## 3C-SiC (F-43m), interstitial Si, 3C polytype, charge +1, spin 1/2, about Cs symmetry, nucleus: C with 4 Si at 1.85 to 1.90 Å, 4.25 Å from the atom with the most spin, mean of 2 alike
PBEsol on HSE06 geometries results
remark: this charge is never the stable one; the state is in doubt
¹³C Fermi contact term a: 32.7 MHz
¹³C anisotropic hyperfine parameter b (A∥ = a + 2b): 1.74 MHz
Voronoi atomic spin population ρ: 0.021 electrons